Simulation summary

amorphous In-Ga-Zn oxide (In:Ga:Zn = 1:4:1), O atom (bonded to 1 In and 2 Ga; to 2 In and 2 Ga without the defect; 3.24 Å from the defect) at interstitial H (charge +1; as a hydroxyl; nearest metals Ga at 2.3 Å, In at 2.8 Å, Ga at 3.0 Å, Zn at 3.1 Å and Ga at 3.2 Å) / HSE06 on r²SCAN geometries (remark: such values missed their lab check; a learned potential made the glass; includes a lasting rearrangement of the glass) / ¹⁷O quadrupolar coupling constant C_Q: 4.86 MHz
non-crystalline Ga-Zn oxide of metal composition Ga:Zn = 5:1, O atom (bonded to 3 Ga; 2.62 Å from the defect) at an O vacancy with one H 2.0 Å away (charge -1; as H on metal; the missing O was bonded to 3 Ga; the metals nearest to the vacant site are Ga at 1.2 Å, Ga at 1.5 Å, Ga at 2.9 Å, Ga at 3.3 Å and Ga at 3.5 Å) / DFT (r2SCAN) (remark: such values missed their lab check; a learned potential made the glass; metals trap two of the electrons; includes a lasting rearrangement of the glass) / ¹⁷O quadrupolar coupling constant C_Q: 5.20 MHz / EFG tensor asymmetry: 0.47
non-crystalline In-Ga oxide of metal composition In:Ga = 2:1, O atom (bonded to 1 In and 2 Ga; 3.26 Å from the defect) at an O vacancy (charge 0; the missing O was bonded to 2 In and 1 Ga; nearest metals Ga at 1.6 Å, In at 2.0 Å, In at 2.6 Å, In at 3.1 Å and In at 3.4 Å) / DFT (r2SCAN) (remark: such values missed their lab check; a learned potential made the glass) / ¹⁷O quadrupolar coupling constant C_Q: 4.55 MHz / EFG tensor asymmetry: 0.21
non-crystalline Ga-Zn oxide of metal composition Ga:Zn = 2:1, O atom (neighbours Ga at 1.89 Å (which has 4 O), Ga at 1.91 Å (5 O), Ga at 1.98 Å (5 O), Zn at 2.12 Å (4 O); 3.74 Å from the defect) at an O vacancy (charge +2; the missing O was bonded to 2 Ga and 1 Zn; nearest metals Zn at 2.2 Å, Ga at 2.9 Å, Ga at 3.4 Å, Ga at 3.4 Å and Zn at 3.4 Å) / DFT (r2SCAN) (remark: such values missed their lab check; a learned potential made the glass; includes a lasting rearrangement of the glass) / ¹⁷O quadrupolar coupling constant C_Q: 3.63 MHz / EFG tensor asymmetry: 0.31
amorphous In-Ga-Zn oxide (In:Ga:Zn = 2:3:1), O atom (bonded to 1 In, 1 Ga and 1 Zn; 3.28 Å from the defect) at an O vacancy with one H 3.9 Å away (charge -1; as H on metal; the missing O was bonded to 1 In, 2 Ga and 1 Zn; the metals nearest to the vacant site are Zn at 1.5 Å, Ga at 1.8 Å, Ga at 2.1 Å, Zn at 2.6 Å and In at 3.6 Å) / LAK on r²SCAN geometries (remark: such values missed their lab check; a learned potential made the glass; metals trap two of the electrons, and in HSE06 such forms are almost never as stable as charge +1) / ¹⁷O quadrupolar coupling constant C_Q: 5.24 MHz
non-crystalline In-Ga oxide of metal composition In:Ga = 1:5, O atom (bonded to 1 In and 3 Ga; to 1 In and 2 Ga without the defect; 3.06 Å from the defect) at an O vacancy (charge +2; the missing O was bonded to 3 Ga; nearest metals Ga at 1.9 Å, Ga at 2.2 Å, Ga at 2.8 Å, Ga at 3.0 Å and Ga at 3.3 Å) / DFT (r2SCAN) (remark: such values missed their lab check; a learned potential made the glass; includes a lasting rearrangement of the glass) / ¹⁷O quadrupolar coupling constant C_Q: -2.20 MHz / EFG tensor asymmetry: 0.77
amorphous mixed oxide of indium, gallium and zinc in the atomic proportions 1:2:1, O atom (bonded to 1 In, 1 Ga and 1 Zn; 3.04 Å from the defect) at an O vacancy holding one H (charge +1; as H on metal; the missing O was bonded to 1 In and 2 Ga; nearest metals Ga at 1.9 Å, In at 2.1 Å, Ga at 2.4 Å, Zn at 2.8 Å and In at 3.6 Å) / HSE06 on r²SCAN geometries (remark: such values missed their lab check; a learned potential made the glass) / ¹⁷O quadrupolar coupling constant C_Q: 6.29 MHz
non-crystalline In-Zn oxide of metal composition In:Zn = 2:1, O atom (bonded to 4 In at 2.10 to 2.26 Å), defect-free, quenched sample 6 / DFT (r2SCAN) (remark: such values missed their lab check; a learned potential made the glass) / ¹⁷O quadrupolar coupling constant C_Q: 3.84 MHz / EFG tensor asymmetry: 0.19